Computed values

## CdI2-type MgBr2 (space group P-3m1), +0.5% biaxial strain in the (0001) plane
GW (G0W0@PBE) results
computed lowest direct band-gap energy E_dir: 6.330 eV
experiment: unstrained MgBr2 (P-3m1): band gap 8.2 eV

## α-SnS (space group Pnma), biaxially strained by +2.4% in the (100) plane
DFT (LDA) results
min. optical phonon freq. at Γ (imag. as negative): 47.81 cm⁻¹

## Zr4CN2 (space group I4/mmm)
SevenNet-0 (machine-learned potential) results
average volume per atom: 14.5 Å³/atom

## MgLa2TiO6 (space group P21/c), shear strain of +2.25% between the [010] and [100] directions
DFT-PBEsol results
ΔE vs. the undeformed cell: 1.579 meV/atom
τ: 1.874 GPa

## In2PBi (space group R3m)
DFT-r2SCAN results
theoretical density: 6.149 g/cm³
average nearest-neighbor distance: 2.655 Å
unit-cell parameter a: 4.457 Å
lattice constant c: 22.11 Å
Bi-site bond length averaged over the 4 nearest neighbours: 2.853 Å

## PdRuGeSi (space group Pmn21)
DFT-PBE results
average volume per atom: 14.9 Å³/atom

## Fe4PtNi5 (space group P2/m)
DFT-PBEsol results
net magnetization: 1.42 μ_B/atom

## TlNiSb2 (space group P-4m2)
SevenNet-l3i5 (machine-learned potential) results
remark: without LO-TO splitting
maximum zone-center phonon frequency (no LO-TO splitting): 235 cm⁻¹

## GaAl3Sb4 (space group R3m), biaxially strained by +0.75% in the (0001) plane
DFT-PBE results
average volume per atom: 30.5 Å³/atom

## Rb3Au3Sb2 (space group R-3m)
PBEsol+D3(BJ) results
directional harmonic mean hole mass ⟨1/mh*⟩⁻¹: 0.293 m₀

## Sc3InN4 (space group C2/m), C2/m atomic arrangement with 38% mixed pairs
PBE0 results
remark: doubtful: it includes the strain energy of another functional's geometry
energy relative to the C2/m ordering with 46% unlike pairs: -0.681 meV/atom

## Pb2Sn8Se5Te5 (space group Cm)
DFT-r2SCAN results
ΔHf: -0.38 eV/atom